Q: What does M08-SO give for neutral antimony on the indium site (site 1 of 3) in AlGa$_{4}$In$_{3}$Sb$_{8}$ (Cm) (48-atom cell) (remark: doubtful: the step to a band edge, which was taken from another method's bands, may not hold here)?
A: The calculated energy gap between occupied and unoccupied states is 0.000 eV.